monoclinic LaNbO4: theory against experiment

Density. In the lab it is 5.906 g/cm³ (monoclinic, powder, X-ray density, XRD unit cell). Calculations give 6.03 g/cm³ with PBEsol, 5.94 g/cm³ with r2SCAN+rVV10, 5.85 g/cm³ with r2SCAN, 6.1 g/cm³ with HSEsol, 5.872 g/cm³ with HSE06, 5.89 g/cm³ with r2SCANh, 5.85 g/cm³ with r2SCAN+U and 5.88 g/cm³ with PBE0.